* triclinic Hf7IrO16 (P1, triclinic): HSE06 calculated band gap 2.05 eV
* rhombohedral MgZrO3 (magnesium zirconate) (R3c, rhombohedral), Sc(Zr) defect: r2SCAN, against HSE06's band edges acceptor CTL w.r.t. VBM 1.35 eV, ionisation energy of the defect's deepest level with respect to the closer band edge 1.35 eV